DFT results

- barium ruthenium sulfide (Ba3RuS6) [R-3c, no. 167]: r²SCAN-L density of states within about 0.4 eV of the Fermi level 0.912 states/eV per atom
- intermetallic CrPd9Ag2 [P4/mmm, no. 123], non-spin-polarized: TPSS density of states within about 0.4 eV of the Fermi level 1.301 states/eV per atom